Simulation summary

* LiMn2SbO6 (R3): r²SCAN magnetic moment 0.20 μB per atom
* PtZrS2 (P3m1): r²SCAN magnetic moment 0.00 μB per atom
* TaNi3Al2 (Cmmm): r²SCAN magnetic moment 0.00 μB per atom
* Cl₆ReV (No. 163): r²SCAN+U+rVV10 magnetic moment 0.00 μB per atom